Calculated properties

## monoclinic HfO2 (P21/c), Zr on Hf's site next to interstitial N, charge +2, spin 1/2, about C1 symmetry, nucleus: Hf with 7 O at 2.02 to 2.24 Å and 1 N at 2.59 Å, 2.59 Å from the atom with the most spin
HSE results
net spin on the atom (in its Voronoi cell): 0.001 electrons
net d spin on the atom (in its PAW sphere): -0.001 electrons